First-principles data

BaCoF₄ (space group Cc); r2SCAN+U; K/G: 2.34; longitudinal elastic wave velocity (v_l): 4.37 km/s; transverse elastic wave velocity v_t: 2.28 km/s; Debye-averaged speed of sound: 2.55 km/s; Debye temperature T_D: 308 K; minimum phonon thermal conductivity: 0.82 W m-1 K-1
Ba₄In₆Bi₇ (space group Im3̄m); r2SCAN+rVV10 (remark: metallic, and in good metals electrons carry most of the heat); K/G: 2.26; longitudinal elastic wave velocity (v_l): 2.72 km/s; transverse elastic wave velocity v_t: 1.44 km/s; Debye-averaged speed of sound: 1.61 km/s; Debye temperature T_D: 148 K; minimum phonon thermal conductivity: 0.30 W m-1 K-1